Calculated properties

Task: estimate the r²SCAN result for Be incorporated on the Ge sublattice (BeGe) in wurtzite-derived MgGeN2 (sublattice concentration 1/8).
Answer: substitutional energy 2.96 eV

Q: What does PET-OMat-S (machine-learned potential) give for Ta substituting for Nb in TiNbGaC in P-6m2 (1 in 8)?
A: The substitutional energy is -0.06 eV.

Task: estimate the HSE06 result for C substituting for Be in zinc-blende BeS in F-43m (1 in 27) (remark: doubtful: it includes the strain energy of another functional's geometry).
Answer: substitutional energy 7.84 eV

Task: estimate the HSE06 result for Ni incorporated on the Cu sublattice (NiCu) in CuSnSb in F-43m, cubic (sublattice concentration 1/8) (remark: doubtful: it includes the strain energy of another functional's geometry).
Answer: substitutional energy -0.42 eV

Q: What does PBEsol give for Cu incorporated on the Au sublattice (CuAu) (5-fold site) in Sr2Au3AgGa4 in C222, orthorhombic (sublattice concentration 1/9)?
A: The substitutional energy is 0.81 eV.

Q: What does HSE06+D3(BJ) give for Sb substituting for Se (site 1 of 4) in Pt5Se8Te2 in P-1 (1 in 16)?
A: The substitutional energy is -0.16 eV.

Task: estimate the SCAN result for Bi substituting for Te in Pb4Se3Te in P4/mmm (1 in 4) (remark: doubtful: it includes the strain energy of another functional's geometry).
Answer: substitutional energy 1.40 eV

Q: What does LDA give for substitutional Ir (IrGe) (site 2 of 2) in 4H-Ge in P63/mmc, hexagonal (sublattice concentration 1/32) (remark: doubtful: it includes the strain energy of another functional's geometry)?
A: The substitutional energy is 0.94 eV.

Q: What does r2SCAN+SOC give for Te incorporated on the Se sublattice (TeSe) in TiSnS3Se in Imm2, orthorhombic (sublattice concentration 1/6) (remark: doubtful: it includes the strain energy of another functional's geometry)?
A: The substitutional energy is 0.59 eV.

Task: estimate the r²SCAN result for Hf substituting for Yb in YbPdTl in P31m (1 in 9) (remark: doubtful).
Answer: substitutional energy 1.19 eV

Task: estimate the HSE06 result for Ir incorporated on the Al sublattice (IrAl) (11-fold site) in Cu2Al3 in P-3m1, trigonal (sublattice concentration 1/18) (remark: doubtful).
Answer: substitutional energy -1.87 eV

Q: What does HSE06 give for Ge substituting for In (site 2 of 2) in In2Al2BAs5 in R3m (1 in 8) (remark: doubtful: it includes the strain energy of another functional's geometry)?
A: The substitutional energy is 1.02 eV.

Task: estimate the LDA result for Si incorporated on the Ge sublattice (SiGe) in BaMg2AgGe in I4mm, tetragonal (sublattice concentration 1/5) (remark: doubtful: it includes the strain energy of another functional's geometry).
Answer: substitutional energy 0.43 eV

Task: estimate the PBEsol+D3 result for Sn incorporated on the Ge sublattice (SnGe) in GeS2 in P42/nmc, tetragonal (sublattice concentration 1/8) (remark: doubtful: it includes the strain energy of another functional's geometry).
Answer: substitutional energy 0.05 eV

Q: What does LDA give for Co incorporated on the Ti sublattice (CoTi) in pseudobrookite-type MgTi2O5 (sublattice concentration 1/12) (remark: doubtful: it includes the strain energy of another functional's geometry)?
A: The substitutional energy is 8.48 eV.

Task: estimate the r2SCAN+rVV10 result for Si incorporated on the P sublattice (SiP) in ZrP2O7 in Pnnm, orthorhombic (sublattice concentration 1/8).
Answer: substitutional energy 0.95 eV

Task: estimate the PET-OMAD-S (machine-learned potential) result for Cd incorporated on the Ti sublattice (CdTi) in A15 Ti3Pt (sublattice concentration 1/24).
Answer: substitutional energy 1.13 eV

Task: estimate the PET-OMat-S (machine-learned potential) result for Ba substituting for Ca in CaAl2S4 in I422 (1 in 4).
Answer: substitutional energy -0.56 eV

Task: estimate the LDA result for Sb substituting for Nb (3-fold site) in Ba5Nb4O15 in P-3m1 (1 in 4) (remark: doubtful: it includes the strain energy of another functional's geometry).
Answer: substitutional energy 5.55 eV

Q: What does LDA give for As incorporated on the Nb sublattice (AsNb) in KNbO3 in Pm, monoclinic (sublattice concentration 1/6) (remark: doubtful: it includes the strain energy of another functional's geometry)?
A: The substitutional energy is 5.57 eV.

Q: What does PBEsol give for Ir substituting for Cr in Cr3Si in Pm-3n (1 in 24)?
A: The substitutional energy is 0.65 eV.

Q: What does PBEsol+D3(BJ) give for Si incorporated on the Sn sublattice (SiSn) (8-fold site) in Sr5Sn3 in Fmmm, orthorhombic (sublattice concentration 1/12) (remark: doubtful: it includes the strain energy of another functional's geometry)?
A: The substitutional energy is 1.18 eV.

Q: What does PET-OMat-S (machine-learned potential) give for Rh incorporated on the Te sublattice (RhTe) (3-fold site) in GeAs2Te4 in R-3m, rhombohedral (sublattice concentration 1/16) (remark: doubtful: it includes the strain energy of another functional's geometry)?
A: The substitutional energy is 0.10 eV.

Q: What does r²SCAN give for Ag incorporated on the Al sublattice (AgAl) in Pt3Al in P4/mbm, tetragonal (sublattice concentration 1/8) (remark: doubtful)?
A: The substitutional energy is 3.43 eV.